DFT results

r2SCAN gives Ca2ZnGa [#123] an abs(CQ) for Zn of 4.34 MHz, a highest-frequency Zn NQR line of 1.30 MHz, a zz component of the Ga electric-field-gradient tensor in its principal axis system of 3.77 ×10²¹ V/m², a η of the EFG at Ga of 0.00, an abs(CQ) for Ga of 15.6 MHz and a highest-frequency Ga NQR line of 7.79 MHz.

r2SCAN gives Hf2CrAl3 [#194] an abs(CQ) for Cr of 9.88 MHz, a highest-frequency Cr NQR line of 4.94 MHz, a zz component of the Al electric-field-gradient tensor in its principal axis system of -1.54 ×10²¹ V/m², a η of the EFG at Al of 0.32, an abs(CQ) for Al of 5.46 MHz and a highest-frequency Al NQR line of 1.61 MHz.

r2SCAN gives CaMg2Ga2 [#12] an abs(CQ) for Mg of 5.68 MHz, a highest-frequency Mg NQR line of 1.69 MHz, a zz component of the Ga electric-field-gradient tensor in its principal axis system of 3.31 ×10²¹ V/m², a η of the EFG at Ga of 0.70, an abs(CQ) for Ga of 13.7 MHz and a highest-frequency Ga NQR line of 7.39 MHz.

r²SCAN+rVV10 gives Cs2PdI2Cl4 [I4/mmm] an abs(CQ) for I of 2035 MHz, a highest-frequency I NQR line of 611 MHz, a zz component of the Cl electric-field-gradient tensor in its principal axis system of 19.7 ×10²¹ V/m², a η of the EFG at Cl of 0.04, an abs(CQ) for Cl of 39.0 MHz and a highest-frequency Cl NQR line of 19.5 MHz.